Task: estimate the RPBE on rescaled r2SCAN geometries result for a freestanding (111) thin film (t = 1.89 nm) of Al$_{3}$Sc (Pm$\bar{3}$m) (8-atomic-layer slab, ordered O adsorption on the top side at a coverage of 3.5 × 10¹⁴ atoms/cm²) (remark: not checked against measurements).
Answer: adsorption energy per O atom (against ½ O2, negative if bound, without zero-point energy) -4.23 eV